First-principles data

an isolated slab with 8 metal-atom layers built from bulk ferroelectric Pca21 Hf0.5Zr0.5O2 in the (101) orientation (polarization along c, alternating Hf/Zr cation planes, 37 Å² surface cell with 3 O added per face in a peroxo configuration) was studied in PBEsol on r2SCAN+rVV10 geometries (remark: not checked against measurements; includes the effect of the field from its faces' net charge), where its surface excess energy per unit area relative to the parent crystal and gaseous O2 at 0 K, averaged over both sides equals 2.051 J/m² and its ΔE vs. bulk m-phase (P21/c) and free O2 at 0 K equals 644.2 meV per cation.
Within one-shot HSE06 on r2SCAN+rVV10 orbitals and geometries, a free-standing (011)-oriented film of polar orthorhombic HfO2 (Pmn21, 5 cation layers thick) (indexed on a 3.4 × 5.1 × 3.8 Å cell, at -3% biaxial strain, bare, faces named by its polarization as cut) (remark: not checked against measurements; the film left that phase as it relaxed, and what it became depends on the search) is found to have a surface excess energy per unit area, averaged over both sides and referenced to the equally strained crystal of 0.606 J/m² and an energy with respect to strain-free monoclinic bulk (P21/c) of 377.8 meV per cation.
a freestanding corundum-type Ga2O3 (α phase, R-3c) nanosheet with (10-10) faces and a thickness of 3 cation layers (Miller indices referred to a 5.0 × 5.0 × 13.4 Å cell, clean surface) was studied in PBEsol on r2SCAN+rVV10 geometries (remark: not checked against measurements; the film left that phase as it relaxed, and what it became depends on the search), where its surface excess energy per unit area relative to the parent crystal, averaged over both sides equals 1.238 J/m², its excess energy over the bulk β (C2/m) phase equals 888.5 meV per cation and its absolute vacuum-level difference between the two surfaces equals 0.60 eV.
Within r2SCAN+rVV10, a free-standing α-PbO2-type (Pbcn) SnO2(001) slab with 2 cation layers (Miller indices referred to a 4.7 × 5.7 × 5.2 Å cell, clean surface) (remark: not checked against measurements; the film left that phase as it relaxed, and what it became depends on the search) is found to have a surface excess energy per unit area relative to the parent crystal, averaged over both sides of 1.757 J/m², an energy relative to bulk rutile (P42/mnm) of 1525.3 meV per cation and an absolute vacuum-level difference between the two surfaces of 0.00 eV.
a free-standing ZrO2 slab (parent phase: cubic Fm-3m, orientation: (100), cation layers: 6) (2 H2O(ads) per side per cell, cell area 26 Å²) was studied in one-shot HSE06 on r2SCAN+rVV10 orbitals and geometries (remark: not checked against measurements; the film left that phase as it relaxed, and what it became depends on the search), where its surface excess energy per unit area relative to the parent crystal and gaseous H2O at 0 K, averaged over both sides equals -0.318 J/m² and its ΔE vs. bulk m-phase (P21/c) and free H2O at 0 K equals 89.0 meV per cation.